{"formula": "GeSb2SeTe3", "case": "neutral selenium-site vacancy (V(Se)) in a sheet, supercell of 28 atoms", "xc": "PBEsol", "vertical distance between the top and bottom atoms [angstrom]": 10.57, "average outward movement of the atoms coordinating the defect site [angstrom]": -0.066, "maximum host-atom displacement [angstrom]": 0.192}
{"formula": "Ga3Al2As5", "sg": "Cm", "case": "carbon-for-arsenic substitution (C(As)) (site 5 of 5), 1/15 substitution", "xc": "PBEsol", "substitutional energy [eV]": 2.1}
{"formula": "CSi7", "sg": "R3", "xc": "PBEsol", "density of states within about 0.4 eV of the Fermi energy [states/eV per atom]": 0.163}
{"formula": "(100) o-yttrium manganite surface", "case": "film 11.2 angstroms in thickness", "xc": "PBEsol", "net spin moment [Bohr magnetons per atom]": 0.8}
{"formula": "Sr2TiNbO6", "sg": "I4/m", "case": "Y substituting for Sr, 25% Y", "xc": "BLYP", "density of states within about 0.4 eV of the Fermi energy [states/eV per atom]": 0.318}
{"formula": "NbMoS4", "sg": "P-3m1", "case": "neutral sulfur antisite on the molybdenum site (S(Mo)), supercell of 36 atoms", "xc": "PBE+D3(BJ)", "average outward movement of the atoms coordinating the defect site [angstrom]": 0.088, "maximum host-atom displacement [angstrom]": 0.164}
{"formula": "(001) PdNiSi2 surface", "sg": "P21", "case": "film 13.9 angstroms in thickness", "xc": "PBEsol", "mean nearest-neighbor separation [angstrom]": 2.394, "slab thickness d between the centres of the outermost atoms [angstrom]": 12.16, "closest atom–atom distance [angstrom]": 2.344}
{"formula": "(001) ZrOSe surface", "sg": "P213", "case": "film 8.7 angstroms in thickness", "xc": "PBE", "E_vac − E_VBM [eV]": 4.6}